Calculated properties

At the r²SCAN-D4//ωB97X-D3(BJ) level, the gas-phase electron-impact dissociative ionization e + SiH2I2 → SiHI2⁺ + H + 2e (remark: not checked against measurements) shows a reaction threshold energy from thermochemistry at 0 K of 10.94 eV.

According to RPBE//rev-vdW-DF2, the elementary step CH2NH* → CHNH* + H* at the Al/Co-terminated (110) surface of CoAl (remark: not checked against measurements) has a ΔE_rxn (species adsorbed separately) of -0.49 eV.

According to LAK on r²SCAN geometries, an O atom (bonded to 1 In, 1 Ga and 1 Zn; 2.75 Å from the defect) at an O vacancy holding two H (charge 0; as two H on metals; the missing O was bonded to 3 In and 1 Zn; nearest metals Zn at 1.9 Å, In at 2.2 Å, In at 2.2 Å, In at 2.3 Å and Zn at 3.0 Å) in amorphous-phase InGaZnO4 (remark: such values missed their lab check; a learned potential made the glass; the sign means little, as η is near 1) has a C_Q (e²qQ/h) of ¹⁷O of 3.70 MHz.

At the r²SCAN+rVV10 level, the reaction O-H* + Hf(NMe2)4 → O-Hf(NMe2)3* + HNMe2 (Hf(NMe2)4 = tetrakis(dimethylamido)hafnium) at a full inhibitor layer of ethanol (bound by EtOH + OH* → C2H5O* + H2O; 5.6 per nm²), less one molecule per cell, on Cu2O(100) with bridging OH at an areal density of 5.6/nm², standing in for copper's native oxide (1.43 nm² cell) (remark: not checked against measurements) shows an apparent activation energy relative to the separated reactants of 0.25 eV, an energy barrier with respect to the adsorbed state of 0.93 eV, a reaction energy with the products still adsorbed, referenced to the separated reactants of -0.39 eV and an overall reaction energy, separated reactants to separated products of -0.38 eV.